Calculations on Cu on Hf's site in HfZrO4 (space group Pc) (net spin 4 μB at charge +1 and 3 μB at charge 0) with DD-r2SCAN (remark: one charge is never the lowest (negative U); the same atoms are lower as another defect; the spin is unsure; such values missed their lab check) yield a PL band width W(0 K) for electron capture by the +1 state of 0.47 eV. Calculations on an O atom (bonded to 2 In, 1 Ga and 1 Zn; 3.94 Å from the defect) at interstitial H (charge -1; as a hydroxyl; nearest metals Zn at 2.5 Å, In at 2.7 Å, Ga at 2.9 Å, In at 3.0 Å and In at 3.0 Å) in amorphous InGaZnO4 (cooled at 270 K/ps) with LAK on r2SCAN geometries (remark: such values missed their lab check; a learned potential made the glass; it may ionize in a larger cell; metals trap two of the electrons, and in HSE06 such forms are almost never as stable as charge +1) yield a ¹⁷O QCC (C_Q) of 3.00 MHz. With GGA-PBEsol, we obtain for the band of the O-H stretch of OH bonded to three Hf (one mode per cell) at the reacting site after the step O-H* + HfCl4 → O-HfCl3* + HCl on hydroxylated monoclinic HfO2(001), with 7.6 bridging OH per nm² (1.1 nm² cell) (remark: not checked against measurements; the product may have lower forms; rough, from few k-points) a sum of the two in-plane components of the infrared intensity per cell of 160 km/mol. With r2SCAN+rVV10, we obtain for a 6-atom Ag cluster on Si(100)-(2×1), with one H on each dimer atom (remark: this method missed its lab check; reactions weren't searched for, so a lower one may exist) an energy difference E(surface bonds broken) − E(lowest intact form) of -0.63 eV. Calculations on the reaction N-H* + MoO2Cl2 → N-MoO2Cl* + HCl on NH2/NH3-terminated AlN(0001), with NH2 on 3/4 and NH3 on 1/4 of the topmost Al atoms (1.00 nm² periodic slab, gas held at 10 Pa) with transition-state theory on ωB97M-V//r2SCAN+rVV10 (remark: r2SCAN+rVV10 missed its lab check on sticking probabilities; a higher saddle may lie on the way; a lower path may exist; other bonds change too; the polar slab has an unscreened field; the saddle may be that of another motion) yield a log10 of the probability of reaction per gas-surface collision at 250 °C of -6.6. Calculations on dissociative electron attachment to gas-phase RhOCl2 yielding RhOCl⁻ + Cl with ωB97M-V//ωB97X-D3(BJ) (remark: not checked against measurements) yield a thermodynamic threshold energy at 0 K of -0.39 eV. Calculations on Co-doped monoclinic Hf0.5Zr0.5O2 (P21/c) with Co on 3.12% of cation sites and charge-compensating vacancies on 1.56% of O sites (fully relaxed Zr16Hf15CoO63 supercell, one special quasi-random structure) with r²SCAN yield a ⟨ε^S⟩, static relative permittivity of 18.6, a minimum principal static dielectric constant (clamped, constant strain) of 15.6, a middle principal static relative permittivity at fixed strain of 19.5 and a largest principal low-frequency dielectric constant, clamped (fixed strain) of 20.8. Calculations on a C atom (bonded to 3 H and Si; C-Si 1.85 Å) of intact adsorbed trimethyl(pyrrolidino)silane on am-Al2O3 with a surface OH concentration of 7.2 per nm² (areal coverage of 0.90 per square nanometer) with HSE06 ΔSCF on r2SCAN+rVV10 geometries (remark: its lab check passed, but had no case like this; one small patch, and a learned potential made the glass; the surface is metastable, as it has a lower form; a bond of the surface opens) yield a C 1s binding energy (referenced to the vacuum level of the adsorbate-free surface, calibrated to one measured line) of 289.46 eV. With r2SCAN+rVV10, we obtain for Ru adatom on free-standing 1H-MoSe2 monolayer with a MoSe_3 vacancy cut from the upper face, one Mo removed with three of its Se neighbours (landing site for approach from below) (remark: this method missed its lab check) a signed height from the midplane of the layer, positive above of -0.22 Å. Calculations on the reaction Si-O + HF → Si-F + H-O of one molecule with one Si-O bond in organosilicate glass (SiCOH) with CH2 as a quarter of its bridges (modelled as Si32C16O48H32) (at one 1.63 Å bond picked as typical, with the attacked Si bonded to 4 O, and the leaving O to 2 Si at an angle of 144° to the bond, at the transition state) with r2SCAN+rVV10 (remark: the glass is a bond-switching model; the highest of 2 saddles) yield a separation between the Si under attack and the departing O of 2.05 Å, a distance between the attacked Si and the F of the molecule of 1.69 Å, a d(F_molecule–H_transferred) of 1.77 Å and a distance between the leaving O and the transferred H of 0.97 Å. Calculations on amidine formation on Ir(111) via Me-amd(ad) + HCOOH(ad) → HMe-amd(ad) + HCOO(ad) (HMe-amd: N,N'-dimethylacetamidine, Me-amd: N,N'-dimethylacetamidinate) with r2SCAN+rVV10//rev-vdW-DF2 (remark: the same calculation in rev-vdW-DF2 missed its lab check) yield a reaction barrier referenced to the separately adsorbed reactants of 0.40 eV. With RPBE//rev-vdW-DF2, we obtain for CH3N(CH)CHCN(CH3)CH3_ads on cobalt (0001) (remark: the same calculation in rev-vdW-DF2 missed its lab check) a formation energy w.r.t. CH4(g) + NH3(g) + H2(g) of 9.46 eV. Calculations on CH3CH2CH3_ads on molybdenum (111) with rev-vdW-DF2 (remark: this method missed its lab check) yield a chemisorption or physisorption energy (negative if bound) of -0.40 eV and an E_form using CH4 gas and H2 gas as references of 0.93 eV. With r2SCAN+rVV10, we obtain for a polar Pca2_1 Hf0.5Zr0.5O2(001) slab between the O faces of two IrO2(100) electrodes shorted together (8 cation planes thick, ordered alloy, rutile IrO2 strained to fit the film, abrupt single-domain model, polarization counted from cubic fluorite, planes counted from the interface that the polarization points away from) (remark: not checked against measurements; the film became distorted at an interface) a mean Bader charge per cation in cation plane 1 of 2.65 e, a mean Bader charge per cation in cation plane 2 of 2.67 e, a mean Bader charge per cation in cation plane 3 of 2.68 e, a mean Bader charge per cation in cation plane 4 of 2.67 e, a mean Bader charge per cation in cation plane 5 of 2.67 e and a mean Bader charge per cation in cation plane 6 of 2.67 e. With r2SCAN+rVV10, we obtain for an N atom (bonded to 2 H and C, and to Ru of the surface) of intact adsorbed MeNH2 on pristine Ru(0001) (areal coverage of 0.99 per square nanometer) a d(N–H) of 1.02 Å, a d(N–C) of 1.48 Å, a N–Ru bond length to the surface of 2.20 Å and a height above the topmost non-hydrogen atom of the adsorbate-free surface of 2.3 Å. Calculations on a free-standing 0.9 nm thick (010) film of orthorhombic platinum silicide (space group Pnma) (thickness of 5 atomic planes) with RPBE on rescaled r2SCAN geometries (remark: not checked against measurements) yield a per-atom excess energy E_exc vs. bulk (0 K) of 0.264 eV atom⁻¹ and a (E − E_bulk)/A at 0 K (A the nominal surface area) of 1.24 J/m².